{"formula": "a-SiO2 with a surface OH coverage of 4.1 per nm²", "case": "reaction O-H* + Mo(NtBu)2(NMe2)2 → O-Mo(NtBu)(NHtBu)(NMe2)2* (Mo(NtBu)2(NMe2)2 = bis(tert-butylimido)bis(dimethylamido)molybdenum), A = 1.45 nm² per cell", "xc": "HSE06-D3(BJ)//r²SCAN+rVV10", "remark": "r2SCAN+rVV10 missed its lab check on barriers; a lower path may exist; one patch of a glass that a learned potential made; the reference surface relaxed to a lower form; the slab has a lower form", "transition-state energy referenced to the reactants at infinite separation [eV]": -1.30}
{"formula": "a-Al2O3 with a surface OH coverage of 7.2 per nm²", "case": "reaction MoCl5 → MoCl4* + Cl* at a full inhibitor layer of acetic acid (bound by AcOH + OH* → C2H3O2* + H2O; 5.4 per nm²), less one molecule per cell,, A = 1.11 nm² per cell", "xc": "r²SCAN+rVV10", "remark": "not checked against measurements; a structure isn't fully relaxed; from a constrained structure, not a true saddle; one patch of a glass that a learned potential made; the reference layer relaxed to a lower form; the slab has a lower form", "transition-state energy referenced to the reactants at infinite separation [eV]": 1.45, "energy barrier with respect to the adsorbed state [eV]": 2.71, "inhibitor-induced shift in transition-state energy (inhibited minus uninhibited surface, each at its best site) [eV]": 3.21}
{"formula": "bare TiN(100)", "case": "reaction Ru(tmm)(CO)3 → Ru(tmm)(CO)2* + CO* (Ru(tmm)(CO)3 = tricarbonyl(trimethylenemethane)ruthenium) at a full inhibitor layer of N,N-dimethylaniline (bound by PhNMe2 → C8H10N* + ½ H2; 2.2 per nm²), 1.78 nm² cell", "xc": "rev-vdW-DF2//r²SCAN+rVV10", "remark": "not checked against measurements", "transition-state energy referenced to the reactants at infinite separation [eV]": 1.67, "inhibitor-induced shift in transition-state energy (inhibited minus uninhibited surface, each at its best site) [eV]": 1.97, "reaction energy with the products still adsorbed, referenced to the separated reactants [eV]": 0.84}
{"formula": "bare Ru(0001) surface", "case": "reaction Ru(EtCp)2 → C14H17Ru* + H* (by C-H scission; Ru(EtCp)2 = bis(ethylcyclopentadienyl)ruthenium) at a full inhibitor layer of iodoethane (bound by EtI → C2H4* + I* + ½ H2; 2.5 per nm²), less one molecule per cell,, A = 1.57 nm² per cell", "xc": "optB88-vdW//r²SCAN+rVV10", "remark": "not checked against measurements", "transition-state energy referenced to the reactants at infinite separation [eV]": -0.83, "energy barrier with respect to the adsorbed state [eV]": 0.28, "inhibitor-induced shift in transition-state energy (inhibited minus uninhibited surface, each at its best site) [eV]": 0.85, "reaction energy with the products still adsorbed, referenced to the separated reactants [eV]": -1.58}
{"formula": "bare W(110)", "case": "reaction HfCl4 → HfCl3* + Cl* at a full inhibitor layer of butyl(dimethylamino)dimethylsilane (bound by SiMe2(nBu)(NMe2) → SiC8H20N* + ½ H2; 2.0 per nm²), 1.48 nm² cell", "xc": "rev-vdW-DF2//r²SCAN+rVV10", "remark": "not checked against measurements; from a constrained structure, not a true saddle; the inhibitors move aside, over an unknown barrier; the top may be a constrained point on the way into the layer", "transition-state energy referenced to the reactants at infinite separation [eV]": -0.51, "inhibitor-induced shift in transition-state energy (inhibited minus uninhibited surface, each at its best site) [eV]": 2.11}
{"formula": "bare Cu(111) surface", "case": "reaction [C4H9S]* + Hf(OiPr)4 → OiPr* + [C4H9S]Hf(OiPr)3* (Hf(OiPr)4 = tetraisopropoxohafnium) at a full inhibitor layer of butanethiol (bound by BuSH → C4H9S* + ½ H2; 6.1 per nm²), A = 1.48 nm² per cell", "xc": "rev-vdW-DF2//r²SCAN+rVV10", "remark": "not checked against measurements; a higher saddle may lie on the way; a surface atom is drawn up, over an unknown barrier; an inhibitor lifts off the surface, over an unknown barrier; an unconfirmed saddle", "transition-state energy referenced to the reactants at infinite separation [eV]": 2.10, "energy barrier with respect to the adsorbed state [eV]": 2.75}
{"formula": "β-Si3N4(0001) with 6.0 × 10¹⁴ cm⁻² OH and 6.0 × 10¹⁴ cm⁻² NH", "case": "reaction Ru(tmm)(CO)3 → Ru(tmm)(CO)2* + CO (Ru(tmm)(CO)3 = tricarbonyl(trimethylenemethane)ruthenium) at a full inhibitor layer of bis(dimethylamino)dimethylsilane (bound by SiMe2(NMe2)2 + H* → SiC4H12N* + C2H7N; 2.0 per nm²), less one molecule per cell,, A = 1.50 nm² per cell", "xc": "ωB97M-V//r²SCAN+rVV10", "remark": "not checked against measurements; the reference layer relaxed to a lower form; the slab has a lower form", "transition-state energy referenced to the reactants at infinite separation [eV]": 0.80, "energy barrier with respect to the adsorbed state [eV]": 1.56, "inhibitor-induced shift in transition-state energy (inhibited minus uninhibited surface, each at its best site) [eV]": -0.24, "reaction energy with the products still adsorbed, referenced to the separated reactants [eV]": 0.40, "reaction energy including product desorption, relative to the separated reactants [eV]": 0.41}
{"formula": "bare Mo(110) surface", "case": "reaction Mo(NMe2)4 → Mo(NMe2)3* + NMe2* (Mo(NMe2)4 = tetrakis(dimethylamido)molybdenum) at a full inhibitor layer of bis(dimethylamino)dimethylsilane (bound by SiMe2(NMe2)2 → SiC6H17N2* + ½ H2; 2.0 per nm²), less one molecule per cell,, A = 1.54 nm² per cell", "xc": "optB88-vdW//r²SCAN+rVV10", "remark": "not checked against measurements; from a constrained structure, not a true saddle; the inhibitors move aside, over an unknown barrier", "transition-state energy referenced to the reactants at infinite separation [eV]": -1.42, "energy barrier with respect to the adsorbed state [eV]": 0.23, "inhibitor-induced shift in transition-state energy (inhibited minus uninhibited surface, each at its best site) [eV]": 2.41}
{"formula": "bare TiSi2(001) in the C54 phase", "case": "reaction Ru(tmm)(CO)3 → Ru(CO)3* + tmm* (Ru(tmm)(CO)3 = tricarbonyl(trimethylenemethane)ruthenium) at a full inhibitor layer of aniline (bound by aniline → C6H6N* + H*; 4.5 per nm²), A = 1.57 nm² per cell", "xc": "rev-vdW-DF2//r²SCAN+rVV10", "remark": "not checked against measurements; from a constrained structure, not a true saddle; the inhibitors move aside, over an unknown barrier; the slab has a lower form", "transition-state energy referenced to the reactants at infinite separation [eV]": 3.63, "energy barrier with respect to the adsorbed state [eV]": 3.97, "inhibitor-induced shift in transition-state energy (inhibited minus uninhibited surface, each at its best site) [eV]": 6.08}
{"formula": "a-InGaZnO4 with a surface OH coverage of 6.9 per nm²", "case": "reaction O-H* + Ru(EtCp)2 → O-Ru(EtCp)* + EtCpH (Ru(EtCp)2 = bis(ethylcyclopentadienyl)ruthenium) at a full inhibitor layer of (dimethylamino)trimethylsilane (bound by SiMe3(NMe2) + H* → SiC3H9* + C2H7N; 3.4 per nm²), less one molecule per cell,, A = 1.16 nm² per cell", "xc": "HSE06-D3(BJ)//r²SCAN+rVV10", "remark": "not checked against measurements; one patch of a glass that a learned potential made; the slab has a lower form", "transition-state energy referenced to the reactants at infinite separation [eV]": 3.62, "energy barrier with respect to the adsorbed state [eV]": 4.42, "inhibitor-induced shift in transition-state energy (inhibited minus uninhibited surface, each at its best site) [eV]": 2.90, "reaction energy with the products still adsorbed, referenced to the separated reactants [eV]": 2.85, "reaction energy including product desorption, relative to the separated reactants [eV]": 2.59}
{"formula": "2×1-reconstructed Si(100) with both atoms of each dimer terminated by one H apiece", "case": "reaction Si-H* + MoO2Cl2 → Si-Cl* + MoHO2Cl at a full inhibitor layer of butylphosphonic acid (bound by BuPO3H2 + H* → PC4H10O3* + H2; 5.1 per nm²), A = 1.18 nm² per cell", "xc": "r²SCAN+rVV10", "remark": "not checked against measurements; a higher saddle may lie on the way; from a constrained structure, not a true saddle; the true top may be higher", "transition-state energy referenced to the reactants at infinite separation [eV]": 2.11, "energy barrier with respect to the adsorbed state [eV]": 2.46, "inhibitor-induced shift in transition-state energy (inhibited minus uninhibited surface, each at its best site) [eV]": 1.54}
{"formula": "bare a-HfO2", "case": "reaction MoCl5 → MoCl4* + Cl* at a full inhibitor layer of butanethiol (bound by BuSH → C4H9S* + H*; 0.8 per nm²), A = 1.19 nm² per cell", "xc": "HSE06-D3(BJ)//r²SCAN+rVV10", "remark": "not checked against measurements; from a constrained structure, not a true saddle; its electronic state is in doubt; one patch of a glass that a learned potential made", "transition-state energy referenced to the reactants at infinite separation [eV]": -2.67, "energy barrier with respect to the adsorbed state [eV]": 0.27}
{"formula": "Si27C18O45H54 model of porous organosilicate glass (SiCOH) with two methyls for every three silicon atoms", "case": "reaction Si-O + H2O → Si-OH + H-O of one molecule with one Si-O bond, attack at the Si of one SiO3C1 unit, 1.62 Å bond taken as typical, leaving O shared by 2 Si with a bridging angle of 141°", "xc": "r²SCAN+rVV10", "remark": "barely checked against measurements; the glass is a bond-switching model; probably about 0.2 eV too low, to judge by coupled cluster on molecules", "saddle-point energy (isolated molecule + pristine glass taken as zero) [eV]": 1.32, "activation energy relative to the molecule's lowest-energy state next to the bond [eV]": 1.70}